pristine bixbyite In₂O₃(111) surface, ligand transfer O* + NbCl5 → O-NbCl4* + Cl*, which hands Cl to a top In atom (originally bonded to 5 O), 1.78 nm² cell by r2SCAN+rVV10 -> ZPE correction to Ea (from the adsorbed state) 0.01 eV, zero-point energy correction to the transition-state energy, relative to the separated reactants 0.03 eV, zero-point energy change upon adsorption prior to reaction 0.02 eV
MoO(C₂H₅)F₃* dissociation to MoO(C₂H₄)F₃* + H* at the (110) surface of molybdenum by rev-vdW-DF2 (remark: this method missed its lab check) -> forward activation barrier from the adsorbed reactant 0.67 eV
a shorted capacitor of polar (Pca21) Hf0.5Zr0.5O2 (001) between W(110) electrodes, 8 cation planes thick, ordered alloy, bcc W strained to fit the film, abrupt single-domain model, polarization counted from cubic fluorite, with 1/6 O removed for each outermost cation at its top interface, polarized away from the top interface by PBEsol on r2SCAN+rVV10 geometries (remark: not checked against measurements; includes any change in the interface's reconstruction) -> uncorrected oxygen removal energy at the stoichiometric interface with respect to O₂ at 0 K 4.11 eV per O removed
polar orthorhombic Pca2₁ ZrO₂ with La on an Zr site paired with a vacant O site at the 180° domain wall on (010), with the tetragonal pattern kept and the polar layers in register, charge +1, defect at (0, 0, 0) and (-0.25, -0.25, 0.25) of the non-polar parent's cell, 3-fold O site, one defect per 54 Å² of wall, wall moving with oxygen staying in its cation tetrahedron by HSE06 on r2SCAN+rVV10 geometries (remark: not checked against measurements) -> Eb of the pristine domain wall (same wall area) 0.041 eV
single tungsten adatom on the (111) surface of TiN with a full monolayer of oxygen where the next nitrogen layer would be, unreacted with the surface by r2SCAN+rVV10 (remark: this method missed its lab check; an idealized termination) -> atomic binding energy to the surface, referenced to the atom in vacuum (positive if bound) 3.87 eV
diamond cubic Si in Fd3̄m, defect pair of zinc at a substitutional site and lithium in an interstitial position, charge -1 by r2SCAN meta-GGA (remark: such values missed their lab check; one k-point can split like atoms by about 0.3 eV; the frozen core may make Si's shifts 10 to 20% too large) -> initial-state Si 2p core-level binding-energy shift relative to the perfect crystal, averaged over 3 atoms 2.2 Å from the defect center -0.80 eV, initial-state Si 2p core-level binding-energy shift relative to the perfect crystal, averaged over 3 atoms 3.1 Å from the defect center -0.17 eV, initial-state Si 2p core-level binding energy shift relative to the pristine crystal for an atom 3.5 Å from the defect center -0.99 eV, initial-state Si 2p core-level binding energy shift relative to the pristine crystal for an atom 3.6 Å from the defect center -0.08 eV, initial-state Si 2p core-level binding-energy shift relative to the perfect crystal, averaged over 2 atoms 3.7 Å from the defect center -0.09 eV, initial-state Si 2p core-level binding energy shift relative to the pristine crystal for an atom 4.0 Å from the defect center -0.36 eV
GaInO₄Zn in R3m, bromine-on-oxygen substitution, on the 3a site with 1 Ga + 3 Zn neighbours at a mean 1.98 Å by HSE06 + a hydrogenic model with r2SCAN's band mass (remark: the host's gap may be too narrow; this method missed its lab check) -> donor level (+1/0) above Ev 3.01 eV, donor level (+1/0) below Ec 0.03 eV
isolated neutral H–Sc atom pair, lowest electronic state found, head-on collision, by centre-of-mass energy by scalar-relativistic MP2 (remark: not checked against measurements) -> minimum approach distance at an energy of 1 eV 1.186 Å, minimum approach distance at an energy of 3 eV 1.080 Å, minimum approach distance at an energy of 10 eV 0.876 Å, minimum approach distance at an energy of 30 eV 0.653 Å, minimum approach distance at an energy of 100 eV 0.4403 Å, minimum approach distance at an energy of 300 eV 0.2758 Å
an isolated pair of neutral Pd and Tl atoms, lowest electronic state found, head-on collision, by centre-of-mass energy by scalar-relativistic r2SCAN (remark: not checked against measurements) -> minimum approach distance at an energy of 1000 eV 0.754 Å, minimum approach distance at an energy of 3000 eV 0.554 Å
clean (110) surface of tungsten, reaction [C4H11O3Si]* + Mo(CO)6 → [C4H11O3Si]Mo(CO)5* + CO at a full inhibitor layer of butyltrihydroxysilane (bound by Si(nBu)(OH)3 → SiC4H11O3* + ½ H2; 5.4 per nm²), less one molecule per cell,, 1.48 nm² cell by rev-vdW-DF2//r2SCAN+rVV10 (remark: not checked against measurements; the reference layer relaxed to a lower form; the separated products may be too high) -> reaction energy including product desorption, relative to the separated reactants 1.64 eV
O-site vacancy defect within a 180° ferroelectric domain wall lying in the (100) plane of tetragonal BaTiO₃, with a and b clamped to SrTiO3, charge +2, defect at (0.5, 0, 0.5) of the non-polar parent's cell, one defect per 65 Å² of wall, wall moving held flat by r2SCAN+rVV10 (remark: not checked against measurements; uncorrected for its images' field, which can attract the wall) -> activation energy of the single wall step that crosses the defect, taken in the easier direction 0.285 eV, domain-wall step barrier through the defect, harder direction 0.285 eV, overall barrier to wall passage through the defect, lower-barrier direction 0.299 eV, overall DW propagation barrier across the defect site (harder direction) 0.299 eV
amorphous Ga-Zn oxide (Ga:Zn = 1:2), O atom (neighbours Ga at 1.87 Å (which has 4 O), Zn at 1.95 Å (4 O), Zn at 2.01 Å (4 O), Zn at 2.05 Å (4 O)), defect-free, quenched sample 1 by HSE06 ΔSCF on r2SCAN geometries (remark: not checked against measurements; a learned potential made the glass) -> O 1s binding energy relative to the average for oxygen in the defect-free film 0.48 eV
a free-standing (111) film of 8 cation layers cut from polar orthorhombic (Pca21) ZrO2, polar axis c, with 1 × (OH⁻ added on the positive face and H⁺ added on the negative face) per 46 Å² cell by r2SCAN on r2SCAN+rVV10 geometries (remark: not checked against measurements; sensitive to the arrangement of H) -> E_vac(P+ face) − E_vac(P− face) 0.54 eV
Ta in place of one Ir atom in the top plane of the Ir(111) surface by BEEF-vdW on rescaled rev-vdW-DF2 geometries (remark: the same calculation in rev-vdW-DF2 missed its lab check on pure metals) -> substitution energy of Ta for Ir relative to bulk Ta and bulk Ir -1.85 eV, segregation energy ΔE_seg referenced to a like site 4.4 Å beneath the surface (negative values favour this site) 0.37 eV
H interstitial near the Si(001) interface with Si₄O₅N₂, 0.5 Å into the amorphous Si4O5N2 from interface 1, bonded to 1 Si at charge +1, bonded to 1 Si at charge -1 by HSE06 hybrid DFT (remark: one site in one model; one charge is only metastable; includes a wider rearrangement of the stack; a lower state of another sort isn't counted; the H stays a proton, with its electrons on the stack's own atoms; not converged with the cell's size; this method missed its lab check; includes rebonding) -> mass-weighted displacement ΔQ between charge states 0 and -1 12.7 amu^½ Å
amorphous In-Ga-Zn oxide (In:Ga:Zn = 1:1:2), O atom (neighbours Zn at 1.94 Å (which has 4 O), Zn at 1.97 Å (4 O), In at 2.17 Å (6 O)), defect-free, quenched sample 1, 1 eV broadening, energy scale calibrated to ZnO's measured peak by r2SCAN with half a core hole (remark: not checked against measurements; a learned potential made the glass) -> O K-edge XANES peak height (absolute cross section, peak 1 of 4) 0.92 Mb, O K-edge absorption cross section at the 2nd of 4 peaks 0.96 Mb, σ_peak (O K-edge XAS, peak 3 of 4) 1.00 Mb, σ_peak (O K-edge, peak 4 of 4) 0.51 Mb
Ru(0001)-p(2×2)-O (θ = 1/4, hcp sites), N atom (bonded to 2 H and C, and to Ru of the surface; donating an H bond to O) of intact adsorbed aniline, coverage 0.99 per nm² by RPBE ΔSCF on r2SCAN+rVV10 geometries (remark: its lab check passed, but had no case like this) -> EB(N 1s) (EF = 0, calibrated to one experimental line) 399.96 eV
gaseous BH(OH2), name: aquahydridoboron by binary-encounter-Bethe (BEB) theory on Hartree-Fock orbitals with an ωB97M-V threshold (remark: not checked against measurements; a structure keeps a stray imaginary mode) -> electron-impact total ionization cross section (TICS) at 8 eV 0.288 Å², electron-impact total ionization cross section (TICS) at 10 eV 1.01 Å², electron-impact total ionization cross section (TICS) at 12 eV 1.62 Å², electron-impact total ionization cross section (TICS) at 15 eV 2.33 Å², electron-impact total ionization cross section (TICS) at 20 eV 3.37 Å², electron-impact total ionization cross section (TICS) at 30 eV 4.73 Å²
Ru vacancy on Ru/Si-terminated Pnma Ru2Si(100), ideal cut, lowest-energy termination by DFT (PBEsol) (remark: the same calculation in r2SCAN missed its lab check on pure metals' adatoms; a lower form of the defect may exist; may depend on the cell's size; this ideal face wouldn't be stable in equilibrium) -> activation energy for migration along [010] 0.24 eV
gaseous SiBrI3, name: bromotriiodosilane by r2SCAN-D4//ωB97X-D3(BJ) (remark: this method's mean absolute error is over its lab check's limit) -> first vertical ionization energy 8.94 eV
Au adatom on a freestanding h-BN monolayer by HSE06 hybrid DFT (remark: such sites, shapes and spins missed their lab check) -> total spin moment, charge state +1 0.0 Bohr magnetons, nearest-neighbor Au–N distance in charge state +1 2.09 Å, net Bader charge of Au in the +1 charge state 0.51 e, total spin moment, charge state 0 1 Bohr magnetons, nearest-neighbor Au–N distance in charge state 0 2.78 Å, net Bader charge of Au in the 0 charge state -0.04 e
Rh(CH₃NC(CH₃)NCH₂)(CO)₂(ads) on Rh(111) by RPBE//rev-vdW-DF2 (remark: the same calculation in rev-vdW-DF2 missed its lab check; a bond is so stretched that an adsorbate may be little more than its pieces; a ligand is bound by another atom than usual) -> formation energy with Rh(s), CH₄(g), NH₃(g), H₂O(g) and H₂(g) as reference species 9.33 eV
an O vacancy in a stack of amorphous SiO2 between TaN(001) electrodes with 4.0 more O per nm², 8.0 Å from the electrode's outer plane at interface 2, in the amorphous SiO2, at a site bonded to 2 Si, 8.0×10¹³ per cm² by r2SCAN meta-GGA (remark: one site in one model) -> defect charge state in electronic equilibrium with the electrode 0.00 e, shortest Si···Si distance across the vacancy site 2.31 Å
Ruddlesden-Popper phase Ba₂HfO₄, (001) film at -2% biaxial strain, space group I4/mmm by r2SCAN+rVV10 (remark: not checked against measurements) -> strain energy relative to the unstrained cell 85.3 meV per formula unit, average in-plane stress (tensile positive) -6.1 GPa